formation of CHOH* and O* from HCOOH* on the Ru(0001) slab with EtCp preadsorbed at a surface density of 1.9 nm⁻², supercell area of 1.59 nm² by harmonic transition-state theory on optB88-vdW//rev-vdW-DF2 (remark: the same calculation in rev-vdW-DF2 missed its lab check on clean surfaces' barriers; an adsorbed state may be short-lived) → log10 k_b (s⁻¹ per site, unit coverages) at 300 °C 2.5
H-transfer step from adsorbed AlH₂I to the Mo(110) surface, AlH₂I* → AlHI* + H* by harmonic transition-state theory on r2SCAN+rVV10//rev-vdW-DF2 (remark: the same calculation in rev-vdW-DF2 missed its lab check on barriers; an adsorbate has partly split) → log10 k_b (s⁻¹ per site, unit coverages) at 300 °C 12.6
loss of one F atom from adsorbed CH₃F to the Al/Ni-terminated NiAl(110) surface, leaving CH₃* and F* by harmonic transition-state theory on RPBE//rev-vdW-DF2 → log10 k_b (s⁻¹ per site, unit coverages) at 300 °C 0.2, log10 of the fraction of gas-phase collisions with the surface that lead to reaction at 300 °C -8.7
elementary step SiF₃I* + * → SiF₃* + I* on C54-TiSi₂(111) with Si termination by harmonic transition-state theory on RPBE//rev-vdW-DF2 → log10 k_b (s⁻¹ per site, unit coverages) at 300 °C 2.9, log10 of the fraction of gas-phase collisions with the surface that lead to reaction at 300 °C -9.6
iodine transfer from adsorbed MoOI to the Si-terminated (101̄1) surface of hexagonal MoSi₂ to form adsorbed MoO by harmonic transition-state theory on optB88-vdW//rev-vdW-DF2 (remark: the same calculation in rev-vdW-DF2 missed its lab check on barriers; the surface itself rearranges) → log10 k_b (s⁻¹ per site, unit coverages) at 300 °C 7.7
reaction AlH₃Cl* + Cu* → AlH₂Cl* + CuH* on Al-terminated θ-CuAl₂(001) by harmonic transition-state theory on RPBE//rev-vdW-DF2 (remark: the saddle has no imaginary mode on a rigid slab) → log10 k_b (s⁻¹ per site, unit coverages) at 300 °C 9.7
loss of one I atom from adsorbed SiF₃I to the surface, forming SiF₃* and I*, on Si-terminated TaSi₂(101̄2) by harmonic transition-state theory on r2SCAN+rVV10//rev-vdW-DF2 (remark: the same calculation in rev-vdW-DF2 missed its lab check on barriers; the surface itself rearranges) → log10 k_b (s⁻¹ per site, unit coverages) at 300 °C -1.6
loss of one H atom from adsorbed HfHCl to the Hf/N-terminated HfN(100) surface, leaving HfCl* and H* by harmonic transition-state theory on optB88-vdW//rev-vdW-DF2 (remark: the same calculation in rev-vdW-DF2 missed its lab check on barriers; the program warned about an electronic state) → log10 k_b (s⁻¹ per site, unit coverages) at 300 °C 9.4
loss of one I atom from adsorbed SiHI₃ to the surface, forming SiHI₂* and I*, on Si-terminated CoSi₂(111) by harmonic transition-state theory on RPBE//rev-vdW-DF2 → log10 k_b (s⁻¹ per site, unit coverages) at 300 °C -2.0, log10 of the fraction of gas-phase collisions with the surface that lead to reaction at 300 °C -12.8
reaction Rh(C2H4)2(Cp)* + O* → Rh(C2H4)2* + cyclo[CH(O)CHCHCHCH]* on Rh(111) by harmonic transition-state theory on r2SCAN+rVV10//rev-vdW-DF2 (remark: the same calculation in rev-vdW-DF2 missed its lab check on barriers; the barrier may be too low, as DFT didn't follow the whole path; only an estimate, as no saddle converged; the slab's lower magnetic state isn't used) → log10 k_b (s⁻¹ per site, unit coverages) at 300 °C 1.9
reaction Ti(C₂H₄)Cl₃* → TiCl₃* + C₂H₄* on Al-terminated γ-TiAl(110) by harmonic transition-state theory on r2SCAN+rVV10//rev-vdW-DF2 (remark: the same calculation in rev-vdW-DF2 missed its lab check on barriers; the energy of spin polarization is rev-vdW-DF2's; the slab's lower magnetic state isn't used) → log10 k_b (s⁻¹ per site, unit coverages) at 300 °C 11.2
dissociation of adsorbed WBr₄ into WBr₃* and Br* on Si-terminated t-WSi₂(112) (tetragonal) by harmonic transition-state theory on rev-vdW-DF2 (remark: this method missed its lab check on barriers; the saddle has no imaginary mode on a rigid slab; the saddle is mainly another motion than the bond's breaking; further bonds break past the saddle) → log10 k_b (s⁻¹ per site, unit coverages) at 300 °C -6.1
loss of one Cl atom from adsorbed SiCl₃N(CH₃)₂ to the surface, forming SiCl₂N(CH₃)₂* and Cl*, on Si-terminated Mo₃Si(110) by harmonic transition-state theory on RPBE//rev-vdW-DF2 → log10 k_b (s⁻¹ per site, unit coverages) at 300 °C -1.1, log10 of the fraction of gas-phase collisions with the surface that lead to reaction at 300 °C -17.2
the reaction Ti(CH3CH(CH2)CH3)F3* → TiF3* + CH3CH(CH2)CH3* on Al-terminated Al3Ti(110) by harmonic transition-state theory on r2SCAN+rVV10//rev-vdW-DF2 (remark: the same calculation in rev-vdW-DF2 missed its lab check on barriers; may include the slab's own magnetism; the saddle has no imaginary mode on a rigid slab; the program warned about an electronic state) → log10 k_b (s⁻¹ per site, unit coverages) at 300 °C 10.0
the reaction Ir(C2H5)(CO)3* → Ir(CO)3* + C2H5* on Ir(111) by harmonic transition-state theory on r2SCAN+rVV10//rev-vdW-DF2 (remark: the same calculation in rev-vdW-DF2 missed its lab check on barriers; the barrier may be far too high, as the path may not begin at the reactant's lowest pose) → log10 k_b (s⁻¹ per site, unit coverages) at 300 °C 0.5
TaCl_ads + H_ads -> Ta_ads + HCl_ads on Al₃Ta(110) (Al-terminated) by harmonic transition-state theory on RPBE//rev-vdW-DF2 → log10 k_b (s⁻¹ per site, unit coverages) at 300 °C 12.5